Calculated properties

Compound; System; Functional; Remark; Ionization potential (IP) [eV]
BiSb3S6; freestanding sheet; GGA-PBEsol; -; 5.85
ZrSe2; sheet, on the lattice of PtSe2; GGA-PBE; -; 5.61
HfPtS2Te2; freestanding sheet; GGA-PBE; doubtful; 4.52
PbSnO2; freestanding sheet, both in-plane lattice constants changed by +4%; GGA-PBE; doubtful; 5.30
tungsten diselenide; freestanding sheet, with the lattice vectors of WS2; GGA-PBE; -; 4.94
AlIn4GaTe3Se3; sheet, +1.5% biaxial strain in its plane; GGA-PBE; doubtful; 5.39
GST124; freestanding sheet, in-plane uniaxial ε = +0.5%, ⊥ shortest lattice translation; rSCAN; doubtful; 4.74
In6Se5S; sheet, -2.4% biaxial strain in its plane; GGA-PBEsol; -; 6.17